strontium platinum germanide SrPtGe3 [I4mm], DFT-r2SCAN optimised crystal structure
functional: HSE06 + Boltzmann transport with a constant mean free path
remark: not checked against measurements
three-axis-averaged transverse orbital Δρ/ρ(0) at Bℓ = 100 T nm (ℓ the mean free path): 1.6 %
three-axis-averaged transverse orbital Δρ/ρ(0) at Bℓ = 1000 T nm (ℓ the mean free path): 39 %
orbital magnetoresistance with field parallel to current (average of three axes, B times mean free path = 100 T nm): 0.64 %
orbital magnetoresistance with field parallel to current (average of three axes, B times mean free path = 1000 T nm): 13 %

gas-phase dissociation SiMe3F → SiMe3 + F
functional: r2SCAN-D4//ωB97X-D3(BJ)
remark: not checked against measurements
bond dissociation energy (BDE) at 0 K: 6.72 eV

the reaction 2 NiCp2(g) + 2 SiHCl3(g) + 2 H2(g) → Ni2Si(s) + SiCl4(g) + 4 CpH(g) + 2 HCl(g)
functional: ωB97M-V with measured sublimation enthalpies and rev-vdW-DF2's formation energy of the solid
remark: this method missed its lab check
298 K reaction enthalpy: -1.66 eV

α-quartz SiO2(10-10) with 7.6 vicinal silanols per nm², band of the torsion of OH bonded to Si (mixed with the motion of the slab's own bonds; skeletal bend at Si bonded to four O; 5 modes per cell), simulation cell of 1.3 nm²
functional: rev-vdW-DF2
remark: not checked against measurements; less sure, as it couples to atoms that were held
out-of-plane IR intensity per cell: 14 km/mol